First-principles data

gas-phase dissociation SnH2(NMe3)⁻ (in loosely held pieces) → SnH(NMe3)⁻ (as loosely held pieces) + H / ωB97M-V//ωB97X-D3(BJ) (remark: not checked against measurements) / dissociation energy at 0 K 2.66 eV
RhCl(CO)2 adsorbed on Rh(111) precovered with 3.0 Cl per nm², 1.01 nm² cell / r2SCAN+rVV10//rev-vdW-DF2 (remark: the same calculation in rev-vdW-DF2 missed its lab check on clean surfaces; the slab's lower magnetic state isn't used) / adsorption energy (negative if bound) -3.96 eV / change in adsorption energy from the clean surface (positive if weaker) 0.18 eV
interstitial-site C at the 22° asymmetric boundary joining (10 -9 -1 7) and (5 -11 6 7) grain surfaces in Ru (hcp), site ranked 96 of 101 from the most stable by a learned potential, 0.84 solute atoms per nm² / r²SCAN (remark: not checked against measurements) / segregation energy from its most stable site in bulk Ru (negative if bound) 0.46 eV
[SnCl6]²⁻ dianion in the aqueous phase, octahedral, singlet / B3LYP-D4/C-PCM with no outer waters / bond length from Sn to Cl 2.492 Å
a-Ga-Zn-O (cation ratio Ga:Zn = 1:1), Ga atom (bonded to 5 O; 3.22 Å from the defect) at an O vacancy holding one H (charge +1; as H on metal; the missing O was bonded to 3 Ga; nearest metals Ga at 1.7 Å, Ga at 2.0 Å, Ga at 2.7 Å, Zn at 3.2 Å and Zn at 3.2 Å) / r²SCAN (remark: not checked against measurements; a learned potential made the glass; without the cell's charged background, about 0.2 eV higher per unit of positive charge; with the core hole its sign may differ) / initial-state Ga 1s binding-energy shift (relative to its element's mean in the defect-free film) -0.12 eV / initial-state Ga 1s binding-energy shift (relative to the same atom without the defect) -0.21 eV
amorphous Al2O3 with 7.2 OH per nm², Si atom (in Br3Si; bonded to 3 Br, and to O of the surface) of reacted SiBr4 (split into Br3HOSi (with OH from the slab, with no bond to the surface) and Br (on Al)), coverage 0.90 per nm² / r2SCAN+rVV10 (remark: one small patch, and a learned potential made the glass; the surface is metastable, as it has a lower form; other products may be lower) / shortest bond length Si-Br 2.19 Å / longest bond length Si-Br 2.23 Å / bond length Si-O (to the surface) 1.59 Å / height above the adsorbate-free surface's top heavy atom 1.0 Å
gas-phase dissociation NiH(acac)⁺ → Ni(acac)⁺ + H, acac: acetylacetonato / ωB97M-V//ωB97X-D3(BJ) (remark: not checked against measurements) / dissociation energy at 0 K 1.24 eV
anatase TiO2 with 1 Ge for Ti in 8 formula units, stress-free, space group P-42m, the ideal anatase cell's axes a ≤ b / r2SCAN+rVV10 (remark: not checked against measurements) / lattice constant a 3.757 Å / lattice constant b 3.757 Å / lattice constant c 9.538 Å / volume per formula unit 33.66 Å³